Calculated properties

CdBaSb (Cmc21, orthorhombic); DFT-r2SCAN; enthalpy of formation -0.9 eV per atom